DFT results

With PET-OMat-S (machine-learned potential), we obtain for HgZn2Te3 (P3m1) a lowest optical phonon at the zone centre (negative if imaginary) of 25.61 cm⁻¹.